DFT results

r²SCAN gives GaHf2Mn3 [P63/mmc] a net magnetic moment μ of 0.00 μ_B/atom.
r²SCAN gives BaSr2NbO5 [Immm] a net magnetic moment μ of 0.00 μ_B/atom.
r2SCAN+rVV10 gives Cl6InNaTl [P-31c] a net magnetic moment μ of 0.00 μ_B/atom.
r²SCAN gives FrK2O2Pt [Pnnm] a net magnetic moment μ of 0.17 μ_B/atom.
r2SCAN+rVV10 predicts that AgCl8H2Pu [P-1] has a net magnetic moment μ of 0.25 μ_B/atom.
r²SCAN gives NTeU [P4/nmm] a net magnetic moment μ of 0.33 μ_B/atom.
r2SCAN+rVV10 predicts that AgCuF5 [Cmcm] has a net magnetic moment μ of 0.14 μ_B/atom.
r2SCAN+U gives NaBaFe2F9 [P21/c] a net magnetic moment μ of 0.00 μ_B/atom.